{"formula": "amorphous InGaZnO_x (In/Ga/Zn molar ratio 1/3/2)", "case": "O atom (neighbours Ga at 1.89 Å (which has 4 O), Zn at 1.93 Å (3 O), Ga at 1.96 Å (5 O); 2.99 Å from the defect) at an O vacancy (charge 0; the missing O was bonded to 2 Ga and 1 Zn; nearest metals Ga at 1.5 Å, Ga at 1.6 Å, Zn at 1.9 Å, Ga at 3.5 Å and Zn at 3.5 Å)", "xc": "DFT-r2SCAN", "remark": "not checked against measurements; a learned potential made the glass; with the core hole its sign may differ", "initial-state O 1s binding energy relative to the average for oxygen in the defect-free film [eV]": 0.01, "change in the atom's initial-state O 1s binding energy on introducing the defect [eV]": 0.26}
{"formula": "amorphous In-Ga-Zn oxide (In:Ga:Zn = 2:1:2)", "case": "O atom (bonded to 3 In and 1 Zn; 3.26 Å from the defect) at an O vacancy holding one H (charge +1; as H on metal; the missing O was bonded to 1 Ga and 3 Zn; nearest metals Zn at 2.0 Å, Zn at 2.2 Å, Ga at 2.3 Å, Zn at 2.7 Å and Zn at 3.3 Å)", "xc": "DFT-r2SCAN", "remark": "not checked against measurements; a learned potential made the glass; without the cell's charged background, about 0.2 eV higher per unit of positive charge; with the core hole its sign may differ", "initial-state O 1s binding energy relative to the average for oxygen in the defect-free film [eV]": 0.63, "change in the atom's initial-state O 1s binding energy on introducing the defect [eV]": 0.16}
{"formula": "amorphous In-Ga-O with In:Ga = 1:1", "case": "O atom (bonded to 3 Ga; 3.76 Å from the defect) at interstitial H (charge +1; as a hydroxyl; nearest metals Ga at 2.4 Å, Ga at 2.5 Å, Ga at 2.5 Å, Ga at 2.6 Å and In at 3.2 Å)", "xc": "DFT-r2SCAN", "remark": "not checked against measurements; a learned potential made the glass; without the cell's charged background, about 0.2 eV higher per unit of positive charge; with the core hole its sign may differ", "initial-state O 1s binding energy relative to the average for oxygen in the defect-free film [eV]": -0.06, "change in the atom's initial-state O 1s binding energy on introducing the defect [eV]": 0.18}
{"formula": "amorphous InGaZnO_x (In/Ga/Zn molar ratio 2/1/3)", "case": "O atom (bonded to 3 In and 1 Zn; 3.72 Å from the defect) at interstitial H (charge -1; as a hydroxyl; nearest metals Zn at 2.3 Å, Zn at 2.4 Å, Zn at 2.5 Å, Zn at 2.6 Å and In at 2.8 Å)", "xc": "DFT-r2SCAN", "remark": "not checked against measurements; a learned potential made the glass; metals trap two of the electrons, and in HSE06 such forms are almost never as stable as charge +1; includes a lasting rearrangement of the glass; without the cell's charged background, about 0.2 eV higher per unit of positive charge; with the core hole its sign may differ", "initial-state O 1s binding energy relative to the average for oxygen in the defect-free film [eV]": -0.22, "change in the atom's initial-state O 1s binding energy on introducing the defect [eV]": -0.03}